Computed values

When cubic LuCo4Au (F-43m) is calculated with DFT (PBEsol), the enthalpy of formation is -0.2 eV per atom.
When tetragonal W2IrRh (P4/mmm) is calculated with DFT (PBEsol), the enthalpy of formation is -0.2 eV per atom.
When tetragonal HfNb2VC4 (P4/mmm) is calculated with hybrid DFT (HSE06) (remark: doubtful: it includes the strain energy of another functional's geometry), the enthalpy of formation is -0.6 eV per atom.
When AuPd2In3 (P4/mmm) is calculated with r²SCAN+SOC, the enthalpy of formation is -0.4 eV per atom.
We ran rev-vdW-DF2 on orthorhombic SrCaPt2Mg (Imm2) (remark: doubtful: it includes the strain energy of another functional's geometry) and found that its enthalpy of formation is -0.8 eV per atom.
We ran WC on monoclinic Mg2SnGeO6 (C2/m) and found that its enthalpy of formation is -2.0 eV per atom.
We ran DFT (PBEsol) on trigonal Sr2YS3 (P-3m1) and found that its enthalpy of formation is -2.2 eV per atom.
When cubic VFeCoSi (F-43m) is calculated with RPA@PBEsol (remark: doubtful: it includes the strain energy of another functional's geometry), the enthalpy of formation is -0.4 eV per atom.
We ran DFT (PBEsol) on monoclinic BaIn4Bi2 (C2/m) and found that its enthalpy of formation is -0.3 eV per atom.
We ran DFT (PBEsol) on orthorhombic Ga3SeP2 (Immm) and found that its enthalpy of formation is -0.2 eV per atom.
We ran DFT (PBEsol) on HfRuRh2B (P4/mmm) and found that its enthalpy of formation is -0.7 eV per atom.
We ran DFT (PBEsol) on hexagonal SrHSI (P63mc) and found that its enthalpy of formation is -1.3 eV per atom.
When rhombohedral VTa2N3 (R32) is calculated with DFT (LDA), the enthalpy of formation is -1.8 eV per atom.
We ran PET-OMat-S (machine-learned potential) on triclinic Mn8FeCoGa2 (P-1) and found that its enthalpy of formation is 0.0 eV per atom.
When MgGeP2O8 (C2/m) is calculated with WC (remark: doubtful: it includes the strain energy of another functional's geometry), the enthalpy of formation is -2.1 eV per atom.
We ran PBEsol+D3(BJ) on tetragonal Ge3Si2C (I-4m2) (remark: doubtful: it includes the strain energy of another functional's geometry) and found that its enthalpy of formation is 0.4 eV per atom.
When trigonal Ta2TiSi3C6 (P3m1) is calculated with TM, the enthalpy of formation is 0.0 eV per atom.
When Sr2SiGeN4 (I-4) is calculated with SevenNet-l3i5 (machine-learned potential), the enthalpy of formation is -0.9 eV per atom.
We ran vdW-DF3-opt2 on monoclinic AsSI (C2/m) and found that its enthalpy of formation is -0.4 eV per atom.
When tetragonal Ir2ZnGa (P4/mmm) is calculated with mBEEF, the enthalpy of formation is -0.4 eV per atom.
When RbK4AuP2 (R-3m) is calculated with MACE-MPA-0+D3(BJ) (machine-learned potential), the enthalpy of formation is -0.4 eV per atom.
When orthorhombic CsCuCdS2 (Cmme) is calculated with DFT (LDA), the enthalpy of formation is -0.8 eV per atom.
We ran DFT (PBEsol) on monoclinic TaV2N (C2/m) and found that its enthalpy of formation is -0.8 eV per atom.
When monoclinic MgPb2SnS4 (P2/m) is calculated with BLYP, the enthalpy of formation is -0.7 eV per atom.